Computed values

crystal, case, theory, remark, result
Ta at the Σ19 (116)[1-10] symmetric tilt grain boundary in bcc Mo, "substituting on the most compressed Mo site, one solute atom per 0.61 nm²", r²SCAN, this method missed its lab check, segregation energy from a substitutional site in bulk Mo (negative if bound) 0.61 eV
Ta-segregated Mo(110)/TiN(001) coincidence interface, "interfacial solute density of one atom per 0.84 nm², 12:10 surface cells in coincidence at 26.2°, TiN side strained by -1.9% and -4.1%", PBEsol, "not checked against measurements; an idealized interface, with no sites tried inside the TiN", segregation energy from a substitutional site in bulk Mo (negative if bound) (most stable site) -0.09 eV
Sn at the Mo(110)/β-Si3N4(0001) coincidence interface, "solute replacing the most compressed Mo atom, one per 1.05 nm², 15:2 surface-cell coincidence, 19.5° rotation, strain on Si3N4 3.6% and 1.5%", r²SCAN, "not checked against measurements; an idealized interface, with no sites tried inside the Si3N4", segregation energy from a substitutional site in bulk Mo (negative if bound) 0.94 eV